4H-silicon carbide [P6$_{3}$mc, hexagonal], point defect Mg$_{\mathrm{C}}$, 4H phase, quasicubic C site, +2 charge state, spin moment 2 μ$_{B}$, Mg displaced from the lattice site, without scattering by free carriers, defect density 1e20 cm⁻³, direction-averaged by HSE06 (partly with r2SCAN force constants) + T-matrix and Boltzmann transport (remark: the same calculation in r2SCAN missed its lab check on dopants that give free carriers; the defect's scattering is probably a little low; leaves out scattering by the defect's spin or reorientation; may not be converged in the phonon mesh; from a small supercell, whose images affect the defect strongly) -> lattice thermal conductivity at 300 K (with only the defect's force-constant change) 165 W/(m K)